Calculated properties

compound & symmetry & functional & bulk modulus B [GPa] \\
\hline
Ni-Cu-Al compound NiCu$_2$Al$_4$ & Cmmm, No. 65 & DFT-PBEsol & 131 \\